Simulation summary

| compound | system | method | remark | result |
|---|---|---|---|---|
| In-Ga-Zn oxide (amorphous, 4:2:3 metal atomic ratio) | O atom (bonded to 3 In and 1 Zn; 3.04 Å from the defect) at an O vacancy holding one H (charge -1; as H on metal; the missing O was bonded to 2 In and 1 Ga; nearest metals Ga at 1.7 Å, In at 2.1 Å, Zn at 2.7 Å, In at 3.4 Å and Zn at 3.5 Å) | LAK on r2SCAN geometries | such values missed their lab check; a learned potential made the glass; it may ionize in a larger cell; metals trap two of the electrons, and in HSE06 such forms are almost never as stable as charge +1; includes a lasting rearrangement of the glass; the sign means little, as η is near 1 | NQCC C_Q for ¹⁷O -2.28 MHz |
| gas-phase oxidative addition Ir(MeCp) + SiH4 → IrH(MeCp)(SiH3) | - | ωB97X-D3(BJ) | - | Hirshfeld charge q_Ir in reactant 1 0.03 e; length of the silicon–hydrogen bond that reacts in the second reactant 1.48 angstrom; MBO(Si–H) for the reacting bond in the second reactant 0.96; charge on the silicon centre in the second reactant by Hirshfeld partitioning 0.29 e |
| Si2H6 on hydroxylated wurtzite ZnO (10-10) with 3.0 on-top OH, 3.0 bridging OH and 3.0 co-adsorbed H2O molecules per nm² | coverage 0.75 per nm², intact | r2SCAN+rVV10 | not checked against measurements | adsorption energy, defined as E(adsorbate/surface) − E(surface) − E(free adsorbate) -0.49 eV |
| GeCl⁻ formation by electron attachment to gas-phase GeFCl with loss of a neutral fluorine atom | - | ωB97M-V//ωB97X-D3(BJ) | not checked against measurements | 0 K thermochemical limit for the reaction 4.21 eV |
| substitutional chlorine impurity (Cl_O) in amorphous In-Ga-Zn-O of composition In:Ga:Zn = 2:3:1 | at an O site originally bonded to Ga at 1.83 Å, In at 2.01 Å, In at 2.33 Å | HISS | a learned potential made the glass; not checked against measurements; one site in one model; the ion has left its site, so it's more like an interstitial near a neutral vacancy | (+1/-1) defect level below the bottom of the conduction band 0.20 eV |
| step in which adsorbed NH3 and adsorbed O react to give adsorbed NH2 and adsorbed OH on Al/Ni-terminated NiAl(110) | - | optB88-vdW//rev-vdW-DF2 | not checked against measurements | reaction energy E_rxn, non-interacting separate adsorbates 0.50 eV |
| CCHCHCHCCHO/Ir(211) adsorption system | - | optB88-vdW//rev-vdW-DF2 | the same calculation in rev-vdW-DF2 missed its lab check | E_f [CH4(g)/H2O(g)/H2(g) reference] 5.73 eV |
| beta-trisilicon tetranitride | iron atom occupying a silicon lattice site, charge +1, spin 5/2, about Cs symmetry | r2SCAN on HSE06 geometries | a state with opposed spins is lower; not HSE06's ground state | total spin-up minus spin-down population of the Fe atoms 3.54 electrons; total spin-up minus spin-down population of the N atoms 1.33 electrons; total spin-up minus spin-down population of the Si atoms 0.12 electrons |